{"formula": "CsCl-type RuAl bicrystal with Si-for-Ru substitution at its Σ5 (210)[001] symmetric tilt boundary", "case": "2.51 solute atoms per nm²", "xc": "r2SCAN meta-GGA", "remark": "the solute changed the boundary's structure", "shortest Si-Ru distance [Å]": 2.35, "shortest Si-Al distance [Å]": 2.69, "expansion normal to the boundary, relative to the clean one [Å]": -0.04}
{"formula": "Si at the hcp Ru Σ7(0001) twist boundary", "case": "substituting for Ru, 0.75 solute atoms per nm²", "xc": "r2SCAN meta-GGA", "shortest Si-Ru distance [Å]": 2.40, "Bader charge of the Si solute [e]": 0.44, "expansion normal to the boundary, relative to the clean one [Å]": -0.01}